Relaxed structures from a DFT study of N on Ge's site at the 30° Shockley partial in Ge (Fd-3m)

They can include metastable forms and reference structures, such as a clean host or a free molecule. Learned potentials proposed many of the starting structures, and made any amorphous part.

The defect in the perfect supercell (Ge575N, net moment 1 μB), relaxed in r2SCAN:
576
Lattice="20.8635 -19.6703 0 20.8635 19.6703 0 0 0 16.0607" pbc="T T T"
Ge 20.865 -17.212 -0.001
Ge 23.184 -16.389 -0.001
Ge 16.228 -13.94 -0.002
Ge 23.188 -13.93 -0.002
Ge 18.546 -13.116 -0.001
Ge 11.592 -10.659 0
Ge 18.548 -10.656 -0.001
Ge 13.91 -9.838 0
Ge 20.867 -9.834 -0.001
Ge 13.91 -7.378 0
Ge 20.871 -7.374 -0.001
Ge 9.271 -6.559 0
Ge 16.229 -6.556 0
Ge 9.272 -4.1 0
Ge 16.228 -4.097 0
Ge 23.185 -4.096 -0.001
Ge 30.14 -4.1 0.004
Ge 4.636 -3.279 0
Ge 11.59 -3.279 0
Ge 18.545 -3.275 0
Ge 25.503 -3.278 -0.002
Ge 4.637 -0.82 0
Ge 11.59 -0.82 0
Ge 18.543 -0.815 0
Ge 25.5 -0.819 -0.001
Ge 39.407 -0.822 -0.001
Ge -0.001 0 -0.001
Ge 6.955 0.001 -0.001
Ge 13.908 0.001 0
Ge 20.862 0.003 0
Ge 27.819 -0.003 -0.001
Ge 6.956 2.461 -0.001
Ge 13.908 2.461 0
Ge 20.861 2.462 0
Ge 27.819 2.455 -0.001
Ge 9.273 3.282 -0.002
Ge 16.223 3.286 0.001
Ge 23.18 3.28 0
Ge 30.139 3.267 -0.002
Ge 9.275 5.742 -0.001
Ge 16.223 5.746 0.001
Ge 23.18 5.738 0
Ge 30.138 5.728 0
Ge 11.591 6.558 -0.001
Ge 18.542 6.562 -0.001
Ge 25.499 6.556 0
Ge 32.455 6.552 -0.001
Ge 25.497 9.014 0
Ge 20.858 9.837 -0.001
Ge 27.817 9.831 0
Ge 20.855 12.295 0.001
Ge 27.815 12.29 0
Ge 23.175 13.114 0.001
Ge 23.181 15.572 0
Ge 18.545 16.392 -0.001
Ge 33.607 -6.552 1.928
Ge 19.706 -16.391 2.007
Ge 19.708 -13.932 2.006
Ge 26.661 -13.932 2.007
Ge 15.069 -13.118 2.006
Ge 22.027 -13.111 2.006
Ge 15.07 -10.658 2.007
Ge 22.031 -10.652 2.005
Ge 28.983 -10.652 2.006
Ge 10.432 -9.839 2.008
Ge 17.389 -9.836 2.007
Ge 24.351 -9.831 2.004
Ge 10.431 -7.38 2.009
Ge 17.391 -7.376 2.007
Ge 24.372 -7.373 1.995
Ge 31.298 -7.37 2.008
Ge 12.75 -6.558 2.008
Ge 19.71 -6.554 2.007
Ge 26.702 -6.556 1.986
Ge 5.794 -4.1 2.008
Ge 12.75 -4.099 2.008
Ge 19.705 -4.094 2.008
Ge 26.664 -4.099 2.005
Ge 33.61 -4.103 2.008
Ge 8.112 -3.28 2.007
Ge 15.068 -3.277 2.008
Ge 22.024 -3.276 2.007
Ge 28.978 -3.279 2.009
Ge 35.929 -3.283 2.004
Ge 1.157 -0.821 2.006
Ge 8.113 -0.82 2.007
Ge 15.067 -0.818 2.008
Ge 22.022 -0.817 2.008
Ge 28.981 -0.824 2.005
Ge 35.933 -0.826 2.007
Ge 3.476 -0.001 2.007
Ge 10.431 0.002 2.007
Ge 17.384 0.006 2.009
Ge 24.341 0.001 2.007
Ge 31.31 -0.041 1.986
Ge 38.249 -0.002 2.007
Ge 31.304 2.428 1.995
Ge 3.478 2.458 2.007
Ge 10.432 2.462 2.006
Ge 17.383 2.466 2.009
Ge 24.34 2.46 2.008
Ge 38.251 2.457 2.007
Ge 5.796 3.28 2.007
Ge 12.749 3.284 2.007
Ge 19.701 3.283 2.008
Ge 26.659 3.276 2.007
Ge 33.615 3.268 2.004
Ge 12.748 5.744 2.006
Ge 19.7 5.742 2.008
Ge 26.658 5.735 2.008
Ge 33.615 5.729 2.006
Ge 8.115 6.56 2.007
Ge 15.052 6.597 1.989
Ge 22.019 6.559 2.008
Ge 28.978 6.55 2.007
Ge 22.017 9.018 2.007
Ge 28.977 9.01 2.008
Ge 15.043 9.074 1.976
Ge 10.435 9.841 2.003
Ge 17.373 9.845 2
Ge 24.336 9.835 2.008
Ge 17.325 12.298 1.976
Ge 24.334 12.293 2.009
Ge 19.663 13.115 1.989
Ge 26.654 13.111 2.009
Ge 19.699 15.572 2.006
Ge 22.018 16.391 2.007
Ge 20.865 -17.211 4.015
Ge 23.183 -16.391 4.015
Ge 16.231 -13.934 4.015
Ge 23.184 -13.932 4.015
Ge 18.549 -13.112 4.014
Ge 25.502 -13.112 4.015
Ge 11.593 -10.66 4.014
Ge 18.551 -10.654 4.014
Ge 25.504 -10.653 4.014
Ge 13.911 -9.838 4.015
Ge 20.87 -9.832 4.013
Ge 27.822 -9.834 4.014
Ge 13.912 -7.378 4.015
Ge 20.878 -7.374 4.01
Ge 27.826 -7.376 4.014
Ge 9.269 -6.56 4.016
Ge 16.232 -6.556 4.016
Ge 23.201 -6.555 4.006
Ge 30.14 -6.555 4.016
Ge 9.271 -4.1 4.015
Ge 16.228 -4.097 4.015
Ge 23.186 -4.097 4.013
Ge 30.137 -4.098 4.016
Ge 37.087 -4.097 4.013
Ge 4.633 -3.281 4.015
Ge 11.59 -3.279 4.015
Ge 18.545 -3.273 4.016
Ge 25.503 -3.28 4.013
Ge 32.455 -3.282 4.016
Ge 4.635 -0.822 4.015
Ge 11.59 -0.819 4.015
Ge 18.543 -0.812 4.018
Ge 25.503 -0.821 4.013
Ge 32.458 -0.826 4.014
Ge 39.409 -0.819 4.015
Ge 0 0 4.015
Ge 6.953 -0.001 4.015
Ge 13.908 0.004 4.015
Ge 20.863 0.004 4.016
Ge 27.822 -0.002 4.013
Ge 34.775 -0.003 4.014
Ge 6.954 2.458 4.015
Ge 13.906 2.464 4.015
Ge 20.86 2.463 4.016
Ge 27.82 2.455 4.013
Ge 34.775 2.455 4.014
Ge 9.271 3.279 4.015
Ge 16.219 3.299 4.01
Ge 23.18 3.28 4.016
Ge 30.143 3.26 4.007
Ge 37.093 3.277 4.015
Ge 9.272 5.738 4.015
Ge 23.178 5.739 4.017
Ge 30.141 5.722 4.01
Ge 16.213 5.765 4.003
Ge 11.588 6.561 4.014
Ge 18.537 6.566 4.012
Ge 25.498 6.556 4.016
Ge 32.457 6.55 4.014
Ge 11.588 9.019 4.013
Ge 18.533 9.024 4.011
Ge 25.495 9.014 4.016
Ge 13.902 9.847 4.009
Ge 20.852 9.84 4.012
Ge 27.816 9.829 4.016
Ge 13.902 12.3 3.976
Ge 20.834 12.297 4.004
Ge 27.812 12.289 4.018
Ge 16.215 13.116 4.01
Ge 23.16 13.113 4.01
Ge 23.176 15.571 4.015
Ge 18.542 16.393 4.014
Ge 19.706 -16.391 6.023
Ge 19.707 -13.932 6.023
Ge 26.66 -13.933 6.023
Ge 15.071 -13.114 6.023
Ge 22.025 -13.112 6.023
Ge 15.072 -10.655 6.022
Ge 22.027 -10.653 6.023
Ge 28.978 -10.654 6.023
Ge 17.392 -9.834 6.022
Ge 24.345 -9.834 6.023
Ge 10.432 -7.38 6.022
Ge 17.397 -7.375 6.022
Ge 24.348 -7.375 6.022
Ge 31.298 -7.376 6.021
Ge 12.751 -6.558 6.022
Ge 19.718 -6.554 6.022
Ge 26.664 -6.556 6.022
Ge 33.613 -6.556 6.024
Ge 5.791 -4.101 6.023
Ge 12.75 -4.098 6.022
Ge 19.707 -4.095 6.022
Ge 26.661 -4.098 6.022
Ge 33.614 -4.101 6.021
Ge 8.111 -3.281 6.022
Ge 15.068 -3.276 6.023
Ge 22.026 -3.277 6.022
Ge 28.978 -3.278 6.022
Ge 35.931 -3.278 6.023
Ge 1.158 -0.82 6.023
Ge 8.112 -0.822 6.023
Ge 15.067 -0.816 6.023
Ge 22.024 -0.818 6.022
Ge 28.979 -0.821 6.022
Ge 35.933 -0.821 6.023
Ge 3.476 -0.001 6.023
Ge 10.43 0 6.023
Ge 17.381 0.015 6.023
Ge 24.344 -0.001 6.022
Ge 31.297 -0.005 6.022
Ge 38.25 0 6.023
Ge 3.477 2.458 6.023
Ge 10.43 2.459 6.023
Ge 17.377 2.48 6.023
Ge 24.342 2.458 6.022
Ge 31.299 2.452 6.022
Ge 38.252 2.459 6.023
Ge 5.795 3.278 6.023
Ge 12.747 3.283 6.023
Ge 19.699 3.287 6.023
Ge 26.661 3.276 6.022
Ge 33.616 3.274 6.023
Ge 12.746 5.742 6.023
Ge 19.695 5.747 6.023
Ge 26.66 5.734 6.022
Ge 33.617 5.733 6.022
Ge 28.982 6.542 6.022
Ge 8.114 6.558 6.023
Ge 15.061 6.571 6.023
Ge 22.015 6.562 6.023
Ge 15.06 9.029 6.024
Ge 22.011 9.021 6.023
Ge 28.979 9.005 6.022
Ge 10.431 9.837 6.023
Ge 17.378 9.841 6.023
Ge 24.332 9.835 6.023
Ge 31.296 9.83 6.022
Ge 17.371 12.297 6.024
Ge 24.318 12.294 6.023
Ge 19.69 13.115 6.024
Ge 26.644 13.11 6.023
Ge 19.699 15.573 6.023
Ge 22.018 16.392 6.023
Ge 20.864 -17.211 8.031
Ge 23.182 -16.391 8.031
Ge 16.23 -13.934 8.031
Ge 23.184 -13.932 8.031
Ge 18.549 -13.112 8.031
Ge 25.502 -13.112 8.031
Ge 11.593 -10.66 8.03
Ge 18.551 -10.654 8.031
Ge 25.504 -10.653 8.031
Ge 13.911 -9.838 8.03
Ge 20.87 -9.832 8.032
Ge 27.822 -9.834 8.031
Ge 13.913 -7.378 8.03
Ge 20.877 -7.374 8.034
Ge 27.825 -7.376 8.03
Ge 9.269 -6.56 8.029
Ge 16.232 -6.556 8.029
Ge 23.2 -6.555 8.037
Ge 30.14 -6.555 8.026
Ge 9.271 -4.101 8.03
Ge 16.229 -4.097 8.03
Ge 23.185 -4.097 8.031
Ge 30.137 -4.098 8.029
Ge 37.087 -4.096 8.033
Ge 4.633 -3.281 8.03
Ge 11.59 -3.279 8.03
Ge 18.546 -3.273 8.029
Ge 25.503 -3.279 8.031
Ge 32.454 -3.281 8.026
Ge 4.634 -0.822 8.031
Ge 11.59 -0.819 8.03
Ge 18.544 -0.813 8.028
Ge 25.503 -0.821 8.031
Ge 32.458 -0.826 8.031
Ge 39.409 -0.819 8.031
Ge 0 0 8.031
Ge 6.953 -0.001 8.03
Ge 13.908 0.004 8.03
Ge 20.863 0.004 8.029
Ge 27.821 -0.002 8.031
Ge 34.774 -0.003 8.031
Ge 6.954 2.458 8.031
Ge 13.906 2.464 8.031
Ge 20.861 2.463 8.029
Ge 27.82 2.455 8.031
Ge 34.775 2.455 8.031
Ge 9.271 3.279 8.03
Ge 16.218 3.3 8.037
Ge 23.18 3.28 8.029
Ge 30.143 3.261 8.038
Ge 37.093 3.277 8.031
Ge 9.272 5.738 8.03
Ge 23.178 5.739 8.029
Ge 30.141 5.723 8.034
Ge 16.212 5.767 8.044
Ge 11.588 6.561 8.031
Ge 18.536 6.567 8.034
Ge 25.498 6.556 8.029
Ge 32.457 6.551 8.031
Ge 11.588 9.02 8.033
Ge 18.532 9.025 8.036
Ge 25.496 9.014 8.029
Ge 13.902 9.848 8.038
Ge 20.852 9.84 8.034
Ge 27.817 9.829 8.028
Ge 20.832 12.297 8.044
Ge 27.813 12.289 8.028
Ge 16.213 13.116 8.038
Ge 23.159 13.113 8.037
Ge 23.176 15.571 8.031
Ge 18.541 16.393 8.031
Ge 13.9 12.301 8.073
Ge 19.706 -16.392 10.039
Ge 19.708 -13.932 10.039
Ge 26.661 -13.932 10.038
Ge 15.069 -13.118 10.039
Ge 22.027 -13.111 10.039
Ge 15.07 -10.658 10.039
Ge 22.03 -10.652 10.04
Ge 28.983 -10.652 10.039
Ge 10.432 -9.839 10.037
Ge 17.389 -9.836 10.038
Ge 24.351 -9.831 10.041
Ge 10.431 -7.38 10.037
Ge 17.391 -7.377 10.038
Ge 24.371 -7.373 10.048
Ge 31.296 -7.37 10.034
Ge 12.75 -6.558 10.037
Ge 19.71 -6.554 10.038
Ge 5.794 -4.101 10.037
Ge 12.75 -4.099 10.037
Ge 19.705 -4.094 10.037
Ge 26.663 -4.099 10.04
Ge 33.608 -4.101 10.035
Ge 8.112 -3.279 10.037
Ge 15.068 -3.277 10.037
Ge 22.024 -3.276 10.038
Ge 28.978 -3.279 10.036
Ge 35.928 -3.283 10.043
Ge 1.156 -0.821 10.039
Ge 8.113 -0.82 10.038
Ge 15.067 -0.818 10.037
Ge 22.022 -0.817 10.037
Ge 28.98 -0.824 10.04
Ge 35.932 -0.826 10.039
Ge 3.475 -0.001 10.039
Ge 10.431 0.002 10.038
Ge 17.384 0.006 10.037
Ge 24.341 0.001 10.037
Ge 38.249 -0.002 10.039
Ge 31.304 2.429 10.049
Ge 3.477 2.459 10.039
Ge 10.431 2.462 10.039
Ge 17.383 2.466 10.037
Ge 24.34 2.46 10.037
Ge 38.251 2.457 10.039
Ge 5.795 3.28 10.038
Ge 12.749 3.283 10.039
Ge 19.702 3.283 10.037
Ge 26.659 3.277 10.038
Ge 33.615 3.268 10.041
Ge 12.748 5.743 10.039
Ge 19.7 5.742 10.038
Ge 26.658 5.735 10.037
Ge 33.615 5.729 10.039
Ge 8.115 6.56 10.038
Ge 22.02 6.559 10.037
Ge 28.979 6.55 10.038
Ge 22.017 9.017 10.038
Ge 28.977 9.01 10.037
Ge 10.435 9.841 10.042
Ge 17.372 9.846 10.048
Ge 24.337 9.834 10.037
Ge 24.334 12.293 10.037
Ge 26.654 13.11 10.037
Ge 19.699 15.572 10.039
Ge 22.019 16.391 10.039
Ge 26.7 -6.555 10.057
Ge 33.603 -6.549 10.121
Ge 31.309 -0.04 10.058
Ge 15.051 6.599 10.059
Ge 15.041 9.077 10.074
Ge 17.321 12.299 10.074
Ge 19.66 13.116 10.059
Ge 20.865 -17.212 12.046
Ge 23.183 -16.389 12.047
Ge 16.228 -13.94 12.047
Ge 23.187 -13.93 12.047
Ge 18.546 -13.116 12.046
Ge 25.507 -13.107 12.047
Ge 11.592 -10.659 12.045
Ge 18.548 -10.656 12.046
Ge 25.512 -10.649 12.048
Ge 13.91 -9.838 12.045
Ge 20.867 -9.834 12.046
Ge 27.833 -9.827 12.049
Ge 13.91 -7.378 12.045
Ge 20.872 -7.375 12.046
Ge 9.271 -6.559 12.045
Ge 16.229 -6.557 12.045
Ge 23.193 -6.555 12.046
Ge 9.272 -4.1 12.045
Ge 16.228 -4.097 12.045
Ge 23.184 -4.097 12.046
Ge 30.139 -4.099 12.04
Ge 37.093 -4.099 12.05
Ge 4.636 -3.279 12.045
Ge 11.59 -3.279 12.045
Ge 18.545 -3.275 12.045
Ge 25.503 -3.278 12.046
Ge 4.637 -0.82 12.046
Ge 11.59 -0.82 12.045
Ge 18.543 -0.815 12.045
Ge 25.5 -0.82 12.045
Ge 39.407 -0.822 12.047
Ge -0.002 0 12.047
Ge 6.955 0.001 12.046
Ge 13.908 0.001 12.045
Ge 20.862 0.003 12.045
Ge 27.819 -0.003 12.046
Ge 34.771 -0.018 12.05
Ge 34.772 2.445 12.048
Ge 6.956 2.461 12.046
Ge 13.908 2.461 12.045
Ge 20.861 2.462 12.045
Ge 27.819 2.455 12.046
Ge 9.273 3.283 12.047
Ge 16.224 3.286 12.044
Ge 23.18 3.28 12.045
Ge 30.14 3.267 12.046
Ge 37.089 3.269 12.047
Ge 9.275 5.742 12.046
Ge 16.223 5.746 12.046
Ge 23.18 5.738 12.045
Ge 30.139 5.728 12.045
Ge 11.591 6.558 12.046
Ge 18.542 6.562 12.046
Ge 25.499 6.556 12.045
Ge 32.455 6.551 12.046
Ge 11.593 9.015 12.049
Ge 18.539 9.02 12.049
Ge 25.498 9.014 12.045
Ge 20.858 9.837 12.046
Ge 27.817 9.831 12.045
Ge 20.855 12.295 12.046
Ge 27.815 12.29 12.045
Ge 23.175 13.114 12.045
Ge 23.181 15.572 12.045
Ge 18.546 16.393 12.046
Ge 27.882 -7.373 12.076
Ge 30.228 -6.547 12.082
Ge 32.477 -3.368 12.083
Ge 32.474 -0.882 12.077
Ge 13.872 9.913 12.105
Ge 16.143 13.124 12.104
Ge 13.751 12.407 12.302
Ge 31.603 -7.265 14.048
N 33.608 -6.55 14.046
Ge 33.612 -4.426 14.048
Ge 19.695 -16.405 14.053
Ge 19.702 -13.943 14.053
Ge 26.68 -13.91 14.053
Ge 15.069 -13.117 14.053
Ge 22.022 -13.117 14.053
Ge 15.07 -10.658 14.053
Ge 22.026 -10.656 14.053
Ge 29.023 -10.598 14.053
Ge 10.432 -9.839 14.053
Ge 17.388 -9.836 14.053
Ge 24.346 -9.834 14.053
Ge 31.365 -9.76 14.053
Ge 10.431 -7.38 14.053
Ge 17.39 -7.376 14.053
Ge 24.355 -7.376 14.053
Ge 12.75 -6.558 14.053
Ge 19.709 -6.555 14.053
Ge 26.678 -6.555 14.053
Ge 5.795 -4.1 14.053
Ge 12.75 -4.099 14.053
Ge 19.705 -4.095 14.053
Ge 26.665 -4.097 14.052
Ge 35.884 -3.368 14.053
Ge 8.113 -3.28 14.053
Ge 15.068 -3.278 14.053
Ge 22.023 -3.276 14.053
Ge 28.984 -3.284 14.053
Ge 35.896 -0.882 14.053
Ge 1.162 -0.816 14.053
Ge 8.114 -0.821 14.053
Ge 15.067 -0.818 14.053
Ge 22.022 -0.818 14.053
Ge 28.979 -0.826 14.052
Ge 3.482 0.006 14.053
Ge 10.431 0 14.053
Ge 17.384 0.006 14.053
Ge 24.34 0.001 14.053
Ge 31.301 -0.019 14.053
Ge 38.225 -0.037 14.054
Ge 31.3 2.443 14.053
Ge 38.237 2.432 14.053
Ge 3.486 2.468 14.053
Ge 10.432 2.459 14.053
Ge 17.383 2.466 14.053
Ge 24.34 2.459 14.053
Ge 5.806 3.294 14.053
Ge 12.749 3.279 14.053
Ge 19.702 3.282 14.053
Ge 26.659 3.277 14.053
Ge 33.614 3.271 14.053
Ge 12.749 5.738 14.053
Ge 19.702 5.74 14.053
Ge 26.658 5.735 14.053
Ge 33.615 5.731 14.053
Ge 28.978 6.55 14.053
Ge 8.141 6.595 14.053
Ge 15.065 6.561 14.054
Ge 22.02 6.559 14.053
Ge 15.061 9.018 14.055
Ge 22.019 9.017 14.053
Ge 28.977 9.01 14.053
Ge 17.378 9.843 14.054
Ge 24.338 9.835 14.053
Ge 17.383 12.302 14.055
Ge 24.334 12.293 14.053
Ge 19.702 13.117 14.054
Ge 26.655 13.111 14.053
Ge 19.706 15.575 14.053
Ge 22.024 16.395 14.053
Ge 13.756 12.402 15.808
Ge 27.886 -7.373 16.028
Ge 30.232 -6.548 16.02
Ge 32.479 -3.372 16.02
Ge 32.475 -0.884 16.029
Ge 13.875 9.91 16.007
Ge 16.146 13.121 16.007
Ge 25.508 -13.107 16.059
Ge 25.512 -10.649 16.057
Ge 27.834 -9.826 16.056
Ge 23.192 -6.555 16.059
Ge 37.092 -4.101 16.057
Ge 34.771 -0.018 16.056
Ge 34.772 2.445 16.058
Ge 37.089 3.269 16.059
Ge 11.594 9.016 16.057
Ge 18.539 9.021 16.058
